Computed values

DFT-LDA gives Sn at the Al position (Sn_{Al}) (next to 7 Ag and 5 Al) in Ag5Al7 (space group P2/m, No. 10) (substitution level 1/14) a density of states N(E) averaged over approximately EF ± 0.4 eV of 0.325 states/eV per atom.
DFT (PBEsol) gives Mg3Y3PtSi2 (space group P-62m) a density of states N(E) averaged over approximately EF ± 0.4 eV of 0.407 states/eV per atom.
r2SCAN meta-GGA gives TaPt2 (space group Pnma, No. 62) a density of states N(E) averaged over approximately EF ± 0.4 eV of 0.519 states/eV per atom.
SOGGA predicts that Ge at the Al position (Ge_{Al}) (next to 8 Al and 4 Ta) in TiTaNiAl5 (space group P4/mmm, No. 123) (substitution level 1/20) has a density of states N(E) averaged over approximately EF ± 0.4 eV of 0.715 states/eV per atom, a degree of spin polarisation around EF of 0.96 %, a net μ_spin per cell of 4.202 Bohr magnetons and a maximum site-projected spin moment of 0.423 Bohr magnetons.
r2SCAN meta-GGA gives neutral Al on the Ti site (Al_{Ti}) in Ti3Ir2NiAl3 (space group P-62m, No. 189) (27 atoms per supercell) (remark: doubtful: the average over energy may be far from the value at the Fermi level itself, and can even change the other way) a density of states N(E) averaged over approximately EF ± 0.4 eV of 0.412 states/eV per atom.
r2SCAN+SOC predicts that NbCu2 (space group P6_3/mmc, No. 194) has a density of states N(E) averaged over approximately EF ± 0.4 eV of 1.050 states/eV per atom.
r2SCAN meta-GGA predicts that Ti at the vanadium position (Ti_{V}) in Rb2LiVF6 (space group Fm-3m, No. 225) (substitution level 1/4) (remark: doubtful: the average over energy may be far from the value at the Fermi level itself, and can even change the other way) has a density of states N(E) averaged over approximately EF ± 0.4 eV of 0.320 states/eV per atom.
DFT (PBEsol) gives neutral Ru on the Y site (Ru_{Y}) (next to 6 Rh and 2 Ru) in Y6RuRh5 (space group Cmmm, No. 65) (36 atoms per supercell) a density of states N(E) averaged over approximately EF ± 0.4 eV of 0.598 states/eV per atom.